We ran transition-state theory on PBE0-D3(BJ) on the gas-phase reaction BiH2(OiPr) → BiH2(OH) + propene (remark: not checked against measurements) and found that its log10(k∞/s⁻¹) at 200 °C is -12.3, its log10(k∞/s⁻¹) at 300 °C is -7.7 and its log10(k∞/s⁻¹) at 400 °C is -4.5. We ran transition-state theory on r2SCAN-D4//ωB97M-V on the gas-phase reaction CrO2Et2 → CrO2HEt + C2H4 (remark: not checked against measurements) and found that its log10(k∞/s⁻¹) at 200 °C is -3.2, its log10(k∞/s⁻¹) at 300 °C is -0.2 and its log10(k∞/s⁻¹) at 400 °C is 1.8.